Simulation summary

1. monoclinic Ba2ZnSbP in P2_1/m: r2SCAN meta-GGA dE_g/dT due to thermal expansion at room temperature 0.16 meV/K, band gap shift due to zero-point lattice expansion 15 meV, thermal expansion (TE) correction to the static-lattice bandgap at room temperature 53 meV
2. orthorhombic perovskite YScO3: r2SCAN meta-GGA dE_g/dT due to thermal expansion at room temperature -0.11 meV/K, band gap shift due to zero-point lattice expansion -22 meV, thermal expansion (TE) correction to the static-lattice bandgap at room temperature -44 meV